compound  space group  case  functional  result  lab value
Co₈Ag  #139  -  MACE-MPA-0 (machine-learned potential)  shear modulus (Hill average) 82.14 GPa; Young's modulus (Hill average) 212.1 GPa; elastic constant C11 290.1 GPa; elastic constant C12 85.99 GPa; elastic constant C13 134.0 GPa; elastic constant C33 236.9 GPa  -
Sr₅BiPO₂  #8  -  MACE-MPA-0 (machine-learned potential)  shear modulus (Hill average) 19.59 GPa; Young's modulus (Hill average) 50.23 GPa; Poisson's ratio (Hill average) 0.282; longitudinal speed of sound in a polycrystal 3.710 km/s; transverse speed of sound in a polycrystal 2.045 km/s; elastic Debye temperature 223.5 K  -
Sc3NiGa2Al3  P-62m  -  SevenNet-l3i5 (machine-learned potential)  shear modulus (Hill average) 34.79 GPa; Young's modulus (Hill average) 92.82 GPa; elastic constant C11 135.5 GPa; elastic constant C12 72.68 GPa; elastic constant C13 76.41 GPa; elastic constant C33 118.0 GPa  -
Z-phase TaCrN  #129  -  PET-OMat-S (machine-learned potential)  shear modulus (Hill average) 161.6 GPa; Young's modulus (Hill average) 411.6 GPa; elastic constant C11 542.3 GPa; elastic constant C12 283.9 GPa; elastic constant C13 148.1 GPa; elastic constant C33 508.9 GPa  -
Co2Pt2Rh3  R3m  -  MACE-MPA-0 (machine-learned potential)  shear modulus (Hill average) 108.1 GPa; Young's modulus (Hill average) 281.8 GPa; elastic constant C11 422.0 GPa; elastic constant C12 171.6 GPa; elastic constant C13 144.3 GPa; elastic constant C33 387.6 GPa  -
VPd4Si5  P3m1  -  MACE-MPA-0 (machine-learned potential)  shear modulus (Hill average) 18.05 GPa; Young's modulus (Hill average) 51.76 GPa; elastic constant C11 137.3 GPa; elastic constant C12 124.2 GPa; elastic constant C13 113.3 GPa; elastic constant C33 227.1 GPa  -
TaPt₆Ga  #123  -  PET-OMat-S (machine-learned potential)  shear modulus (Hill average) 79.22 GPa; Young's modulus (Hill average) 212.7 GPa; elastic constant C11 314.5 GPa; elastic constant C12 180.4 GPa; elastic constant C13 183.3 GPa; elastic constant C33 299.9 GPa  -
Mn₃Ir  #139  -  PET-OMat-S (machine-learned potential)  shear modulus (Hill average) 102.6 GPa; Young's modulus (Hill average) 247.9 GPa; elastic constant C11 219.1 GPa; elastic constant C12 111.2 GPa; elastic constant C13 104.8 GPa; elastic constant C33 197.5 GPa  -
NaAgTa₂N₄  #1  -  PET-OMAD-S (machine-learned potential)  shear modulus (Hill average) 32.40 GPa; Young's modulus (Hill average) 87.41 GPa; highest zone-centre vibration of the computed cell 943.5 cm⁻¹; energy relative to the I-4 order 0.218 meV/atom; Poisson's ratio (Hill average) 0.349; longitudinal speed of sound in a polycrystal 4.259 km/s  -
Pd₇Al₃  #12  -  MEAM (force field)  shear modulus (Hill average) 55.49 GPa; Young's modulus (Hill average) 150.2 GPa; Poisson's ratio (Hill average) 0.353; longitudinal speed of sound in a polycrystal 4.962 km/s; transverse speed of sound in a polycrystal 2.362 km/s; elastic Debye temperature 329.9 K  -
C₁₀H₁₀F₂CdN₆O₂  #2  -  rVV10  shear modulus (Hill average) 8.33 GPa; Young's modulus (Hill average) 22.24 GPa; Poisson's ratio (Hill average) 0.335  -
Ir5Cu  P4/mmm  -  PET-OMAD-S (machine-learned potential)  shear modulus (Hill average) 193.4 GPa; Young's modulus (Hill average) 479.2 GPa; elastic constant C11 633.1 GPa; elastic constant C12 148.9 GPa; elastic constant C13 193.7 GPa; elastic constant C33 439.9 GPa  -
KLaSn₂O₆  #123  -  MACE-MPA-0 (machine-learned potential)  shear modulus (Hill average) 81.99 GPa; Young's modulus (Hill average) 207.5 GPa; elastic constant C11 268.7 GPa; elastic constant C12 74.11 GPa; elastic constant C13 90.98 GPa; elastic constant C33 279.8 GPa  -
VPd₂Cu  #69  -  MACE-MPA-0 (machine-learned potential)  shear modulus (Hill average) 75.16 GPa; Young's modulus (Hill average) 195.3 GPa; Poisson's ratio (Hill average) 0.299; longitudinal speed of sound in a polycrystal 5.207 km/s; transverse speed of sound in a polycrystal 2.787 km/s; elastic Debye temperature 384.1 K  -
TiCo6Pt5  Cmmm  -  EAM (force field)  shear modulus (Hill average) 65.96 GPa; Young's modulus (Hill average) 180.2 GPa; Poisson's ratio (Hill average) 0.366; longitudinal speed of sound in a polycrystal 4.618 km/s; transverse speed of sound in a polycrystal 2.124 km/s; elastic Debye temperature 302.8 K  -
Ba₆SnO₈  #225  using the Sr₆SnO₈ cell parameters  r2SCAN meta-GGA  shear modulus (Hill average) 45.83 GPa; Young's modulus (Hill average) 125.8 GPa; elastic constant C11 281.1 GPa; elastic constant C12 105.7 GPa; elastic constant C44 28.76 GPa  -
CuFeBr₂I₂  #1  -  DFT (PBEsol)  shear modulus (Hill average) 6.45 GPa; Young's modulus (Hill average) 15.50 GPa; largest spin moment on one atom 3.468 μB; Poisson's ratio (Hill average) 0.200; longitudinal speed of sound in a polycrystal 1.912 km/s; transverse speed of sound in a polycrystal 1.170 km/s  -
PbAl₂ZrO₆  #123  -  MACE-MPA-0 (machine-learned potential)  shear modulus (Hill average) 111.2 GPa; Young's modulus (Hill average) 274.1 GPa; elastic constant C11 297.2 GPa; elastic constant C12 133.1 GPa; elastic constant C13 103.2 GPa; elastic constant C33 270.7 GPa  -
In₄SiO₈  #12  -  MACE-MPA-0 (machine-learned potential)  shear modulus (Hill average) 39.71 GPa; Young's modulus (Hill average) 104.8 GPa; Poisson's ratio (Hill average) 0.319; longitudinal speed of sound in a polycrystal 5.094 km/s; transverse speed of sound in a polycrystal 2.625 km/s; elastic Debye temperature 366.3 K  -
Nb₄W₂Mo₃  #164  -  PET-OMat-S (machine-learned potential)  shear modulus (Hill average) 71.92 GPa; Young's modulus (Hill average) 194.9 GPa; elastic constant C11 313.9 GPa; elastic constant C12 173.2 GPa; elastic constant C13 184.5 GPa; elastic constant C33 305.1 GPa  -
cadmium selenide  #194  -  r2SCAN meta-GGA  shear modulus (Hill average) 13.54 GPa; Young's modulus (Hill average) 38.18 GPa; elastic constant C11 95.00 GPa; elastic constant C12 60.19 GPa; elastic constant C13 49.91 GPa  CdSe (P63mc): shear modulus = 15.3 GPa, Young's modulus = 50 GPa
BaSrFe₂O₆  #123  -  PET-OMat-S (machine-learned potential)  shear modulus (Hill average) 79.20 GPa; Young's modulus (Hill average) 194.9 GPa; elastic constant C11 211.7 GPa; elastic constant C12 76.07 GPa; elastic constant C13 74.41 GPa; elastic constant C33 213.3 GPa  -
K2PdF3Cl  Amm2  -  WC  shear modulus (Hill average) 11.87 GPa; Young's modulus (Hill average) 30.16 GPa; Poisson's ratio (Hill average) 0.270; longitudinal speed of sound in a polycrystal 3.360 km/s; transverse speed of sound in a polycrystal 1.886 km/s  -
IrRe3  Pm-3m  -  SOGGA  shear modulus (Hill average) 231.1 GPa; Young's modulus (Hill average) 585.2 GPa; elastic constant C11 620.4 GPa; elastic constant C12 315.7 GPa; elastic constant C44 305.5 GPa; Poisson's ratio (Hill average) 0.266  -